compound  space group  method  remark  result
Ti$_3$Ir$_2$NiAl$_3$  P-62m  DFT-HSE06  without LO-TO splitting  ω$_{max}$(Γ) 384 1/cm
KScHf$_2$O$_6$  Imm2  DD-r2SCANH  -  calculated minimum direct band gap 6.742 eV